DFT results

hydroxylated α-Al2O3(0001), with 15.3 bridging OH per nm², surface O atom (bonded to 2 Al, and to Al of the adsorbate; accepting an H bond from O; 0.1 Å below the adsorbate-free surface's top heavy atom) beside the adsorbed product of the step O-AlMe(OiPr)* + O3 → O-Al(OiPr)(OOOMe)* (earlier: AlMe2(OiPr) monomer binds at O-H and loses Me as CH4), coverage 0.73 per nm² / r2SCAN+rVV10 (remark: the product may have lower forms) / shortest O–Al bond length 1.79 Å / distance from O to its farthest bonded Al neighbor 1.89 Å / substrate–adsorbate bond distance d(O–Al) 1.77 Å / d(H···A) of the H-bond accepted from O 2.21 Å
monoclinic Ga2O3, Fe-Zn pair (Fe_Ga–Zn_Ga), charge +2, spin 3, on the Ga site with 4 O at a mean 1.84 Å and the Ga site with 6 O at a mean 2.00 Å, about C1 symmetry, nucleus: O with 2 Ga at 1.91 to 2.05 Å and 1 Zn at 2.00 Å, 4.7 Å from the atom with the most spin / HSE06 (remark: the ground state is unsure) / isotropic ¹⁷O HFCC -11.4 MHz / ¹⁷O anisotropic HFCC A_aniso (A∥ = A_iso + 2A_aniso) -18.8 MHz / ¹⁷O CQ -9.71 MHz / EFG asymmetry parameter η 0.23 / local spin population from Voronoi analysis 0.725 electrons / site-projected net spin of s character (PAW sphere) 0.014 electrons
MgZnSe2 (P-4m2), Co on Mg's site, an ordered alloy, with the pure elements as reservoirs / rev-vdW-DF2 with HSE06 band edges (remark: not checked against measurements) / formation energy ΔEf with the Fermi level at the center of the bandgap 2.79 eV / stable charge state q at midgap EF 0.00 e
amorphous InGaO_x (In/Ga = 1/2), O atom (bonded to 3 Ga; 2.71 Å from the defect) at an O vacancy with two H 3.5 and 4.1 Å away (charge 0; as two H on metals; the missing O was bonded to 1 In and 2 Ga; the metals nearest to the vacant site are Ga at 2.0 Å, In at 2.0 Å, Ga at 2.3 Å, In at 3.0 Å and In at 3.5 Å) / r2SCAN (remark: not checked against measurements; a learned potential made the glass; with the core hole its sign may differ) / initial-state oxygen 1s core-electron binding energy minus its mean value in the film without defects -0.19 eV / initial-state O 1s core-level binding energy shift relative to the same atom in the defect-free structure -0.21 eV
earliest intermediate in the solution-phase (aqueous) Si-Si bond cleavage of Si(SiH3)3-SiH3 (silicon cluster model) by OH⁻, 3 further explicit waters, etchant at 1 mol/L, associative path; at this point: adduct / ωB97M-V/SMD//B3LYP-D4 / Si-Si WBO (bond to leaving group) 0.49 / partial charge on the central Si from IAO population analysis 0.31 e / intrinsic atomic orbital (IAO) charge of the departing silicon -0.02 e / new-bond Si–O Wiberg index 0.45
amorphous GaZnO_x (Ga/Zn = 1/5), Ga atom (bonded to 4 O; 2.34 Å from the defect) at interstitial H (charge -1; as a hydroxyl; nearest metals Ga at 2.3 Å, Zn at 2.6 Å, Zn at 2.7 Å, Ga at 2.7 Å and Ga at 3.4 Å) / r2SCAN (remark: such values missed their lab check; a learned potential made the glass; metals trap two of the electrons, and in HSE06 such forms are almost never as stable as charge +1) / C_Q (e²qQ/h) of ⁷¹Ga -13.1 MHz / EFG asymmetry parameter η 0.57
Si dangling bond with two Si and one O back-bonds near the SiO2/Si(001) interface (model 3), 0.7 Å into the Si from interface 2, total charge 0, reaction: Si-H + HF → Si-F + H2 / HSE06 + transition-state theory with a kT/h prefactor (remark: one path at one site in one model; an end point may not be fully relaxed; the products have a lower arrangement; not checked against measurements) / log10 k_−1 (k_−1 in s⁻¹, reverse step, ZPE-corrected) at 125 °C -5.4 / log10 k_−1 (k_−1 in s⁻¹, reverse step, ZPE-corrected) at 400 °C 2.3
amorphous InGaO_x (In/Ga = 1/5), O atom (bonded to 1 In and 2 Ga; 3.43 Å from the defect) at interstitial H (charge -1; as H on metal; nearest metals In at 1.8 Å, In at 2.0 Å, Ga at 2.8 Å, Ga at 2.8 Å and In at 3.2 Å) / HSE06 on r2SCAN geometries (remark: such values missed their lab check; a learned potential made the glass; usually not the lowest form at this charge; includes a lasting rearrangement of the glass; the sign means little, as η is near 1) / ¹⁷O quadrupole coupling constant (C_Q) -5.22 MHz
tetragonal (P42/nmc) HfO2 with Ba on 6.25% of the cation sites and compensating vacancies on 3.12% of the O sites, clamped to the polar phase's (111) plane at 0% biaxial strain, in its own lowest orientation, one quasi-random Hf30Ba2O62 cell / HSE06 on r2SCAN+rVV10 geometries (remark: not checked against measurements; the tetragonal cell is distorted, and is tetragonal only on average) / energy of the highest filled state with respect to the polar Pca2_1 film's, with the anions as the alignment reference -0.13 eV / lowest unoccupied level relative to that of the polar Pca21 film, aligned at the anions 0.31 eV
non-crystalline In–Ga–Zn oxide with [In]:[Ga]:[Zn] = 4:1:1, O atom (bonded to 2 In and 1 Zn; 2.66 Å from the defect) at an O vacancy (charge 0; the missing O was bonded to 4 In; nearest metals In at 1.8 Å, In at 2.1 Å, In at 2.2 Å, In at 2.8 Å and In at 3.5 Å) / r2SCAN (remark: such values missed their lab check; a learned potential made the glass; includes a lasting rearrangement of the glass) / ¹⁷O quadrupole coupling constant (C_Q) -2.70 MHz / EFG asymmetry parameter η 0.76
the gas-phase oxidative addition Mo(EtCp)2 + H2O → MoH(EtCp)2(OH) / ωB97X-D3(BJ) / entropy of activation at 298 K and 1 bar relative to the separated reactants on the triplet path -146.3 J/(mol K) / ZPE correction to ΔH‡ (triplet surface, relative to separated reactants) -2.7 kJ/mol
Rh(hfac)(CO)2 adsorbed on Rh(211) precovered with 5.6 CO per nm², 1.78 nm² cell, hfac: hexafluoroacetylacetonate / rev-vdW-DF2 / net Bader charge of the adsorbate -0.56 e / change in work function due to adsorption 0.00 eV / highest unscaled harmonic adsorbate frequency ω_max 2991 cm-1
α-cristobalite SiO2(101) with 4.9 single silanols per nm², band of the Si-O stretch of O bonded to Hf and Si (mixed with the Hf-O stretch of O bonded to Hf and Si; one mode per cell) at the reacting site after the step Hf-O-H* + ZrCl4 → Hf-O-ZrCl3* + HCl (earlier: HfCl4 binds at O-H and loses Cl as HCl, then H2O replaces the grafted group's Cl with OH, releasing HCl (three times)), 1.6 nm² cell / rev-vdW-DF2 (remark: not checked against measurements; the product may have lower forms) / IIR per cell (E ⊥ surface) 300 km/mol
a-Al2O3/a-InGa3Zn2O8 stack, O vacancy (charge 0; 1.2 Å into the amorphous Al2O3 from the interface; nearest its centre are Al at 1.4 Å, Al at 1.5 Å and O at 2.2 Å) in a stack / PBEsol on HSE06 geometries (remark: atoms' shifts narrowly missed their lab check; one small model of the interface; includes a wider rearrangement of the stack; atoms move off their sites) / initial-state Al 2p binding energy shift due to the defect, for a single atom 1.4 Å from the defect centre 0.05 eV / initial-state Al 2p binding energy shift due to the defect, for a single atom 1.5 Å from the defect centre -0.10 eV / initial-state O 1s binding energy shift due to the defect, for a single atom 2.2 Å from the defect centre 0.94 eV / initial-state O 1s core-electron binding energy shift (ΔCEBE) induced by the defect on one atom lying 2.6 Å from its centre, the lower in value of 2 classes at that radius 0.08 eV / defect-induced chemical shift of the oxygen 1s binding energy (initial state, one atom, higher-valued of 2 environments at 2.6 Å from the defect centre) 0.19 eV / mean initial-state O 1s core-electron binding energy shift (ΔCEBE) induced by the defect on 2 atoms lying 2.8 Å from its centre -0.19 eV
CH3CH(CH3)OH* → CH3CH(CH3)O* + H* step on the (0001) facet of Ru precovered with 1.3 hfac per nm², 1.59 nm² cell, hfac: hexafluoroacetylacetonate / harmonic transition-state theory on RPBE//rev-vdW-DF2 (remark: the barrier may be too high, as the path starts above the reactants' lowest state; may be too fast, as any rise to the separated fragments isn't counted) / log10 of the forward rate constant in s⁻¹ at 200 °C 3.1 / log10 of the forward rate constant in s⁻¹ at 300 °C 4.9 / log10 of the forward rate constant in s⁻¹ at 400 °C 6.1
amorphous In-Ga oxide (In:Ga = 2:1), O atom (neighbours Ga at 1.97 Å (which has 4 O), Ga at 2.10 Å (5 O), In at 2.12 Å (6 O), In at 2.23 Å (7 O); 1.89 Å from the defect) at an O vacancy (charge +2; the missing O was bonded to 2 In and 1 Ga; nearest metals Ga at 2.0 Å, In at 2.3 Å, In at 2.5 Å, Ga at 2.7 Å and In at 3.0 Å), 1 eV broadening, energy scale calibrated to ZnO's measured peak / LAK with a full core hole on r2SCAN geometries (remark: such values missed their lab check; a learned potential made the glass) / O K-edge XANES onset energy at σ = 0.25 Mb 532.30 eV / O K-edge XAS intensity-weighted average energy (IWAE, 528–548 eV) 538.37 eV / location of the 1st of 2 maxima in the O K-edge absorption cross-section 534.2 eV / O K-edge absorption peak energy (2nd of 2 peaks) 540.4 eV
gaseous Au2(C10H17N2)2 in the saturated vapor over solid Au2(C10H17N2)2 (C10H17N2 has SMILES CC1(C)CC2CC(C)(C)[N-]C2=N1), molecular crystal, space group Pbca, Z = 4 / r2SCAN-D4//rev-vdW-DF2 (remark: the same calculation in rev-vdW-DF2 missed its lab check on differences between like compounds; melting and decomposition are ignored; this method overstates metal-organics' vapor pressures, on average over tenfold) / yi at T_sat(1 Torr) 1
amorphous GaZnO_x (Ga/Zn = 1/1), Zn atom (bonded to 4 O; 3.12 Å from the defect) at an O vacancy holding one H (charge -1; as H on metal; the missing O was bonded to 2 Ga and 2 Zn; nearest metals Ga at 1.1 Å, Ga at 1.7 Å, Zn at 2.3 Å, Zn at 2.4 Å and Zn at 3.5 Å) / r2SCAN (remark: not checked against measurements; a learned potential made the glass; metals trap two of the electrons; without the cell's charged background, about 0.2 eV higher per unit of positive charge; with the core hole its sign may differ) / initial-state zinc 1s core-electron binding energy minus its mean value in the film without defects -0.07 eV / initial-state Zn 1s core-level binding energy shift relative to the same atom in the defect-free structure 0.26 eV
short-circuited TiN(111)/Hf0.5Zr0.5O2(001)/TiN(111) capacitor with a polar Pca2_1 film and Ti-terminated electrodes, 8 cation planes thick, ordered alloy, rock-salt TiN strained to fit the film, single domain, polarization counted from cubic fluorite, with Al in place of all the outermost cations and 1/2 O removed for each outermost cation at its top interface, at the top electrode / RPBE on r2SCAN+rVV10 geometries (remark: the same calculation in r2SCAN+rVV10 missed its lab check; an interface reacted; includes any change in the interface's bonding) / change in electron barrier height on polarisation reversal (pointing away from the electrode minus towards it) 0.89 eV
a-Al2O3/a-InGaZnO4 stack, O atom (bonded to 2 Ga at 1.83 to 2.12 Å and 2 Zn at 2.00 to 2.03 Å; 1.8 Å from the defect's centre; 3.8 Å into the amorphous InGaZnO4 from the interface) at an O vacancy (charge +2; 3.9 Å into the amorphous InGaZnO4 from the interface) in a stack / HSE06 (remark: one small model of the interface; includes a wider rearrangement of the stack; an unsure alignment) / ground-state IAO charge of O -1.01 e
a single Ag adatom on Pt(100) / r2SCAN+rVV10 / place-exchange energy with a surface atom 0.432 eV
tetragonal Ta4N5 (I4/m), B_i diffusion, parallel to [001], where diffusion is fastest, B2H6 and H2 partial pressures of 1 bar each, dilute-solution approximation, ignoring compound formation / PBEsol + harmonic transition-state theory on rescaled r2SCAN geometries and vibrations (remark: not checked against measurements; one hop wasn't confirmed by a DFT saddle, so a barrier may be higher; a lower path may have been missed) / log10 P (permeability in atoms/m/s, T = 100 °C) -47.3 / log10 P (permeability in atoms/m/s, T = 400 °C) -13.8 / log10 P (permeability in atoms/m/s, T = 800 °C) 1.8
HfO2/SiO2 bilayer on (001)-oriented Si0.5Ge0.5 epitaxially strained to the Si lattice, Si atom (bonded to 2 O at 1.64 to 1.66 Å, 1 Si at 2.31 Å and 1 Ge at 2.33 Å; bonded to the added O; 0.8 Å into the Si0.5Ge0.5 from the Si0.5Ge0.5/SiO2 interface at the channel's upper face) at a Si dangling bond (backed by one Ge, one O and one Si) with added OH (charge 0; 0.2 Å into the amorphous SiO2 from the Si0.5Ge0.5/SiO2 interface at the channel's upper face) in a stack / HSE06 (remark: one small model of the interface; the alloy is an ordered stand-in) / ground-state IAO charge of Si 1.07 e
rhombohedral ZnInGaO4 (R3m), Y at the Zn position (Y_Zn), ordered approximant, net defect charge +1 e, 1×10²⁶ defects/m³, e-ph scattering omitted / PBEsol (partly with r2SCAN force constants) + T-matrix and Boltzmann transport (remark: the same calculation in r2SCAN missed its lab check on dopants that give free carriers; the defect's scattering is probably a little low; the real, disordered material conducts heat much less well) / κL ∥ c at 300 K 14.2 W/(m·K)